According to revPBE, tetragonal Bi<sub>2</sub>AlTlHf in P-4m2 has a N(E) within ~0.2 eV of E<sub>F</sub> of 0.686 states/eV per atom.
According to PBEsol, cubic MnN in Fm-3m (remark: not the ground state) has a density of 6.934 g/cm^3, a mean nearest-neighbour (NN) spacing of 2.021 angstrom, a lattice parameter a of 4.042 angstrom and an avg. NN distance at the Mn site (6 neighbors) of 2.021 angstrom.
According to rev-vdW-DF2, monoclinic Mo<sub>3</sub>NbS<sub>7</sub>Se in Pm ((001) in-plane biaxial strain of -3%) has an atomic volume of 18 Å3/atom.
According to PBEsol, orthorhombic AlGa<sub>2</sub>As<sub>3</sub> in Imm2 ((001) in-plane biaxial strain of -1%) (remark: without LO-TO splitting) has a highest-frequency Γ mode without LO–TO splitting of 362 cm⁻¹.
According to AM05, trigonal MoTiN<sub>2</sub> in P3m1 has an atomic volume of 10 Å3/atom.
At the r2SCAN level, orthorhombic SnIn<sub>3</sub> in Cmmm ((010) in-plane biaxial strain of +0.75%) shows a N(E) within ~0.2 eV of E<sub>F</sub> of 0.433 states/eV per atom, a mean magnitude of the group velocity on the Fermi surface of 10.54 10⁵ m/s, a strain energy of 0.682 meV per atom and an average in-plane normal stress (+ tensile, − compressive) of 0.615 GPa.
According to PET-OMat-S (machine-learned potential), orthorhombic Ga<sub>4</sub>Mo in Immm has an atomic volume of 18 Å3/atom.
At the PET-MAD-S 1.6 (machine-learned potential) level, monoclinic Ga<sub>3</sub>Ir<sub>2</sub>La<sub>2</sub>Sb<sub>3</sub> in Cm ((001) in-plane biaxial strain of +2%) shows an atomic volume of 23 Å3/atom.
At the PBE level, cubic Ta<sub>2</sub>Hf in Fd-3m (using the HfV<sub>2</sub> cell parameters) shows a DOS at E<sub>F</sub> of 1.635 states/eV per atom.
At the EAM (force field) level, tetragonal PtW in P4/mmm (-4.5% strain along the [110] axis, no transverse cell relaxation) shows a wavenumber of the lowest-lying optical phonon at the Brillouin zone centre (negative if imaginary) of 83.58 cm⁻¹.
At the PBEsol level, cubic Pt<sub>4</sub>ZrSr in F-43m ((110) in-plane biaxial strain of -0.75%) shows a calculated band-gap energy of 0.0 eV.
According to r2SCAN, L12 Fe3Ga in Pm-3m has a net magnetization of 1.8 μB per atom.
At the WC level, orthorhombic W<sub>3</sub>C in Pnma (using the Cr<sub>3</sub>C cell parameters) shows a calculated band-gap energy of 0.0 eV.
According to MACE-MPA-0 (machine-learned potential), SrCaCd4Sb4 in P-3m1 (-1% biaxial strain in the (0001) plane) has a strain energy of 1.514 meV per atom and an average in-plane normal stress (+ tensile, − compressive) of -0.803 GPa.
At the GFN1-xTB (tight binding) level, rhombohedral In<sub>5</sub>PAs<sub>4</sub> in R3m (remark: without LO-TO splitting) shows a highest-frequency Γ mode without LO–TO splitting of 337 cm⁻¹.
At the PET-OMAD-S+D3(BJ) (machine-learned potential) level, alpha-Si<sub>3</sub>N<sub>4</sub> ((0001) in-plane biaxial strain of +1.5%) shows a strain energy of 6.756 meV per atom and an average in-plane normal stress (+ tensile, − compressive) of 6.838 GPa.
According to HSE06@PBE, wurtzite BeSe has a calculated lowest direct bandgap of 5.027 eV. As measured, BeSe (zincblende, F-43m) has a smallest direct gap of 5.5 eV (direct gap at zone centre).
At the PBEsol level, trigonal AlTi<sub>2</sub>La<sub>3</sub>O<sub>9</sub> in P-3m1 (+1.5% shear deformation between [0001] and [11-20]) shows a N(E) within ~0.4 eV of E<sub>F</sub> of 0.324 states/eV per atom, a DOS spin polarization near E<sub>F</sub> of 12.85 % and a largest local spin magnetic moment μ<sub>spin</sub> of 0.375 μB.
According to PBEsol, trigonal InCu<sub>2</sub>ScO<sub>4</sub> in P-3m1 ([1-100] axis strained uniaxially by +2%) has a conduction-band effective mass of 0.48 m0.
At the r2SCAN level, IrCu in R-3m shows a N(E) within ~0.2 eV of E<sub>F</sub> of 1.130 states/eV per atom, a mean magnitude of the group velocity on the Fermi surface of 3.803 10⁵ m/s and a total energy with respect to the P-1 structure of -351.1 meV per atom.
According to PBEsol, C14 ZrMn2 in P63/mmc (spins ferromagnetic) has a net magnetization of 0.3 μB per atom.
According to PBE, SnSiC2 in P63mc has a calculated band-gap energy of 1.6 eV.
According to PBEsol, SrPd2PAs in P4mm has a N(E) within ~0.2 eV of E<sub>F</sub> of 0.318 states/eV per atom.
According to BLYP, orthorhombic GaInCu<sub>2</sub>O<sub>4</sub> in Pnnm ((100) in-plane biaxial strain of -1%) has a conduction-band effective mass of 0.42 m0.
According to PET-OMat-S (machine-learned potential), rhombohedral PtNiF<sub>6</sub> in R-3 ((0001) in-plane biaxial strain of +1.5%) has a strain energy of 0.743 meV per atom and an average in-plane normal stress (+ tensile, − compressive) of 0.595 GPa.
At the WC level, GdRu2 in Fd-3m (+1.2% biaxial strain in the (001) plane) shows a N(E) within ~0.2 eV of E<sub>F</sub> of 1.041 states/eV per atom, a DOS spin polarization near E<sub>F</sub> of 20.99 % and a largest local spin magnetic moment μ<sub>spin</sub> of 6.974 μB.
At the PBE level, monoclinic SnSi<sub>2</sub>O<sub>6</sub> in C2 shows a G<sub>H</sub> of 24.39 GPa and an E<sub>Hill</sub> of 57.23 GPa.
According to rigid-ion Morse (force field), cubic Sc<sub>4</sub>ZnMgO<sub>8</sub> in F-43m ([001] axis strained uniaxially by +1.2%) has a strain energy of 0.859 meV per atom and an applied uniaxial stress (σ > 0 for tension) of 1.964 GPa.
At the PET-OMAD-S (machine-learned potential) level, trigonal ZnCd<sub>2</sub>SeTe<sub>2</sub> in P3m1 ((0001) in-plane biaxial strain of +1.5%) (remark: without LO-TO splitting) shows a highest-frequency Γ mode without LO–TO splitting of 186 cm⁻¹.
At the PBEsol level, monoclinic NiPdTi<sub>2</sub>Si<sub>4</sub> in Pm shows an atomic volume of 14 Å3/atom.
At the HSE06 level, In2AlAsSb2 in P3m1 (+2% biaxial strain in the (0001) plane) (remark: doubtful: the gap is so narrow that the bands may be crossed or inverted) shows a calculated lowest direct bandgap of 0.137 eV.
At the PBE level, VF2Cl in P4/mmm (+1% biaxial strain in the (110) plane) shows an atomic volume of 18 Å3/atom.